First-principles data

When SnZrPb2O6 (space group Pmm2) (-1% biaxial strain in the (001) plane) is calculated with hybrid DFT (HSE06), the volume is 14.0 Å³/atom.